First-principles data

DFT-r2SCAN run on amorphous GaZnO_x (Ga/Zn = 1/2), Zn atom (bonded to 4 O; 3.47 Å from the defect) at interstitial H (charge -1; as a hydroxyl; nearest metals Ga at 2.3 Å, Ga at 2.5 Å, Ga at 2.5 Å, Zn at 3.0 Å and Zn at 3.5 Å) (remark: not checked against measurements; a learned potential made the glass; metals trap two of the electrons, and in HSE06 such forms are almost never as stable as charge +1; without the cell's charged background, about 0.2 eV higher per unit of positive charge; with the core hole its sign may differ) finished: initial-state Zn 1s binding-energy shift (relative to its element's mean in the defect-free film) = 0.00 eV, initial-state Zn 1s binding-energy shift (relative to the same atom without the defect) = -0.13 eV
DFT-r2SCAN run on amorphous InZnO_x (In/Zn = 2/1), Zn atom (bonded to 4 O; 3.76 Å from the defect) at interstitial H (charge -1; as H on metal; nearest metals In at 1.8 Å, In at 1.9 Å, Zn at 2.9 Å, In at 3.0 Å and In at 3.2 Å) (remark: not checked against measurements; a learned potential made the glass; usually not the lowest form at this charge; without the cell's charged background, about 0.2 eV higher per unit of positive charge; with the core hole its sign may differ) finished: initial-state Zn 1s binding-energy shift (relative to its element's mean in the defect-free film) = -0.16 eV, initial-state Zn 1s binding-energy shift (relative to the same atom without the defect) = 0.03 eV
DFT-r2SCAN run on InGaZnO4 with an amorphous structure, Zn atom (bonded to 5 O; 2.86 Å from the defect) at an O vacancy with one H 2.7 Å away (charge -1; as H on metal; the missing O was bonded to 1 In and 2 Zn; the metals nearest to the vacant site are Zn at 1.2 Å, Zn at 1.8 Å, In at 2.3 Å, Ga at 2.9 Å and Ga at 2.9 Å) (remark: not checked against measurements; a learned potential made the glass; metals trap two of the electrons, and in HSE06 such forms are almost never as stable as charge +1; without the cell's charged background, about 0.2 eV higher per unit of positive charge; with the core hole its sign may differ) finished: initial-state Zn 1s binding-energy shift (relative to its element's mean in the defect-free film) = -0.15 eV, initial-state Zn 1s binding-energy shift (relative to the same atom without the defect) = -0.02 eV
DFT-r2SCAN run on a-InGaZnO (In:Ga:Zn = 2:1:3), Zn atom (bonded to 4 O; 3.91 Å from the defect) at interstitial H (charge -1; as H on metal; nearest metals Zn at 1.7 Å, Zn at 1.9 Å, Zn at 2.5 Å, Zn at 2.8 Å and Zn at 3.1 Å) (remark: not checked against measurements; a learned potential made the glass; usually not the lowest form at this charge; includes a lasting rearrangement of the glass; without the cell's charged background, about 0.2 eV higher per unit of positive charge; with the core hole its sign may differ) finished: initial-state Zn 1s binding-energy shift (relative to its element's mean in the defect-free film) = 0.47 eV, initial-state Zn 1s binding-energy shift (relative to the same atom without the defect) = -0.08 eV
DFT-r2SCAN run on amorphous InZnO_x (In/Zn = 1/3), Zn atom (bonded to 4 O; 3.48 Å from the defect) at an O vacancy (charge +2; the missing O was bonded to 1 In and 3 Zn; nearest metals Zn at 2.1 Å, Zn at 2.1 Å, In at 2.5 Å, Zn at 2.8 Å and In at 3.3 Å) (remark: not checked against measurements; a learned potential made the glass; without the cell's charged background, about 0.2 eV higher per unit of positive charge; with the core hole its sign may differ) finished: initial-state Zn 1s binding-energy shift (relative to its element's mean in the defect-free film) = 0.54 eV, initial-state Zn 1s binding-energy shift (relative to the same atom without the defect) = 0.47 eV
DFT-r2SCAN run on a-InGaZnO (In:Ga:Zn = 1:2:1), Zn atom (bonded to 4 O; to 3 O without the defect; 3.47 Å from the defect) at an O vacancy holding one H (charge +1; as H on metal; the missing O was bonded to 2 Ga and 1 Zn; nearest metals Ga at 1.7 Å, Zn at 2.2 Å, Ga at 2.9 Å, Ga at 3.0 Å and Zn at 3.3 Å) (remark: not checked against measurements; a learned potential made the glass; includes a lasting rearrangement of the glass; without the cell's charged background, about 0.2 eV higher per unit of positive charge; with the core hole its sign may differ) finished: initial-state Zn 1s binding-energy shift (relative to its element's mean in the defect-free film) = -0.50 eV, initial-state Zn 1s binding-energy shift (relative to the same atom without the defect) = -0.68 eV
DFT-r2SCAN run on amorphous InZnO_x (In/Zn = 1/5), Zn atom (bonded to 4 O; 2.75 Å from the defect) at interstitial H (charge -1; as a hydroxyl; nearest metals Zn at 2.5 Å, Zn at 2.5 Å, Zn at 2.6 Å, Zn at 2.7 Å and In at 2.9 Å) (remark: not checked against measurements; a learned potential made the glass; it may ionize in a larger cell; metals trap two of the electrons, and in HSE06 such forms are almost never as stable as charge +1; includes a lasting rearrangement of the glass; without the cell's charged background, about 0.2 eV higher per unit of positive charge; with the core hole its sign may differ) finished: initial-state Zn 1s binding-energy shift (relative to its element's mean in the defect-free film) = -0.18 eV, initial-state Zn 1s binding-energy shift (relative to the same atom without the defect) = 0.04 eV
DFT-r2SCAN run on amorphous Ga-Zn oxide (Ga:Zn = 1:5), Zn atom (neighbours O at 1.86, 1.95, 1.96 and 2.10 Å; nearest metal Zn at 2.62 Å; 2.49 Å from the defect) at interstitial H (charge +1; as a hydroxyl; nearest metals Zn at 2.4 Å, Zn at 2.5 Å, Zn at 2.6 Å, Zn at 2.8 Å and Zn at 2.8 Å) (remark: not checked against measurements; a learned potential made the glass; without the cell's charged background, about 0.2 eV higher per unit of positive charge; with the core hole its sign may differ) finished: initial-state Zn 1s binding-energy shift (relative to its element's mean in the defect-free film) = -0.26 eV, initial-state Zn 1s binding-energy shift (relative to the same atom without the defect) = 0.29 eV
DFT-r2SCAN run on amorphous GaZnO_x (Ga/Zn = 2/1), Zn atom (bonded to 4 O; 3.37 Å from the defect) at an O vacancy holding one H (charge +1; as H on metal; the missing O was bonded to 2 Ga and 2 Zn; nearest metals Zn at 1.9 Å, Ga at 1.9 Å, Zn at 2.4 Å, Ga at 2.4 Å and Zn at 3.4 Å) (remark: not checked against measurements; a learned potential made the glass; without the cell's charged background, about 0.2 eV higher per unit of positive charge; with the core hole its sign may differ) finished: initial-state Zn 1s binding-energy shift (relative to its element's mean in the defect-free film) = 0.17 eV, initial-state Zn 1s binding-energy shift (relative to the same atom without the defect) = 0.14 eV
DFT-r2SCAN run on a-InGaZnO (In:Ga:Zn = 1:1:4), Zn atom (bonded to 4 O; 3.79 Å from the defect) at an O vacancy holding one H (charge -1; as H on metal; the missing O was bonded to 1 In and 2 Zn; nearest metals Zn at 1.6 Å, Zn at 1.8 Å, In at 1.8 Å, In at 2.8 Å and Zn at 2.8 Å) (remark: not checked against measurements; a learned potential made the glass; metals trap two of the electrons, and in HSE06 such forms are almost never as stable as charge +1; without the cell's charged background, about 0.2 eV higher per unit of positive charge; with the core hole its sign may differ) finished: initial-state Zn 1s binding-energy shift (relative to its element's mean in the defect-free film) = 0.36 eV, initial-state Zn 1s binding-energy shift (relative to the same atom without the defect) = -0.03 eV
DFT-r2SCAN run on a-InGaZnO (In:Ga:Zn = 1:1:2), Zn atom (bonded to 4 O; 3.82 Å from the defect) at an O vacancy holding two H (charge +2; as one H on metal and a hydroxyl; the missing O was bonded to 2 In and 2 Zn; nearest metals Zn at 1.9 Å, In at 2.2 Å, In at 2.5 Å, Zn at 2.6 Å and Ga at 3.3 Å) (remark: not checked against measurements; a learned potential made the glass; without the cell's charged background, about 0.2 eV higher per unit of positive charge; with the core hole its sign may differ) finished: initial-state Zn 1s binding-energy shift (relative to its element's mean in the defect-free film) = 0.04 eV, initial-state Zn 1s binding-energy shift (relative to the same atom without the defect) = -0.10 eV
DFT-r2SCAN run on amorphous InZnO_x (In/Zn = 1/2), Zn atom (bonded to 4 O; 3.16 Å from the defect) at an O vacancy holding one H (charge +1; as H on metal; the missing O was bonded to 4 Zn; nearest metals Zn at 1.9 Å, Zn at 1.9 Å, Zn at 2.4 Å, Zn at 3.1 Å and Zn at 3.2 Å) (remark: not checked against measurements; a learned potential made the glass; without the cell's charged background, about 0.2 eV higher per unit of positive charge; with the core hole its sign may differ) finished: initial-state Zn 1s binding-energy shift (relative to its element's mean in the defect-free film) = -0.01 eV, initial-state Zn 1s binding-energy shift (relative to the same atom without the defect) = -0.08 eV
DFT-r2SCAN run on a-InGaZnO (In:Ga:Zn = 1:3:6), Zn atom (bonded to 4 O; 2.52 Å from the defect) at an O vacancy holding one H (charge -1; as H on metal; the missing O was bonded to 2 Ga and 1 Zn; nearest metals Ga at 1.7 Å, Zn at 1.9 Å, Ga at 2.5 Å, Zn at 3.2 Å and Ga at 3.3 Å) (remark: not checked against measurements; a learned potential made the glass; it may ionize in a larger cell; metals trap two of the electrons, and in HSE06 such forms are almost never as stable as charge +1; without the cell's charged background, about 0.2 eV higher per unit of positive charge; with the core hole its sign may differ) finished: initial-state Zn 1s binding-energy shift (relative to its element's mean in the defect-free film) = -0.19 eV, initial-state Zn 1s binding-energy shift (relative to the same atom without the defect) = 0.03 eV
DFT-r2SCAN run on amorphous GaZnO_x (Ga/Zn = 1/1), Zn atom (bonded to 4 O; 3.66 Å from the defect) at an O vacancy (charge +2; the missing O was bonded to 2 Ga and 1 Zn; nearest metals Zn at 1.6 Å, Ga at 2.2 Å, Ga at 2.6 Å, Zn at 3.2 Å and Ga at 3.3 Å) (remark: not checked against measurements; a learned potential made the glass; includes a lasting rearrangement of the glass; without the cell's charged background, about 0.2 eV higher per unit of positive charge; with the core hole its sign may differ) finished: initial-state Zn 1s binding-energy shift (relative to its element's mean in the defect-free film) = 0.27 eV, initial-state Zn 1s binding-energy shift (relative to the same atom without the defect) = -0.05 eV